{"formula": "Na–Na pair (neutral atoms, isolated)", "case": "collision treated classically, repulsive wall only, lowest state found, as a function of relative translational energy", "xc": "scalar-relativistic MP2", "remark": "not checked against measurements", "momentum-transfer cross section (at 100 eV) [Å²]": 2.30, "momentum-transfer cross section (at 300 eV) [Å²]": 1.17, "momentum-transfer cross section (at 1000 eV) [Å²]": 0.468, "momentum-transfer cross section (at 3000 eV) [Å²]": 0.186}